Calculated properties

* CsCNS, (100) slab, about 8 Å thick, with Te for the outermost S: DFT (PBE) calculated energy gap 3.5 eV
* zinc-blende GaN (F-43m, cubic), (110) facet, 4.8 Å film: DFT (PBEsol) calculated energy gap 1.3 eV; vs observed: bulk GaN (zincblende, F-43m): band gap = 3.3 eV (0 K, direct)
* layered hexagonal AlN, (10-10) facet, 8.6 Å film: PBE0@PBE calculated energy gap 3.8 eV; vs observed: bulk AlN (wurtzite, P63mc): band gap = 6.0 eV (300 K)
* InP, (110) slab, about 8 Å thick, with As for the outermost P: HSE06@PBE calculated energy gap 1.7 eV